Ti3Ag3S8 (R-3m), neutral Ag vacancy (6-fold site), 28-atom cell by GGA-PBEsol → DOS near EF (about ±0.4 eV) 0.296 states/eV per atom
YNbN2 (Pnma), neutral Nb vacancy, 32-atom cell by HSE06 hybrid DFT → DOS near EF (about ±0.4 eV) 0.202 states/eV per atom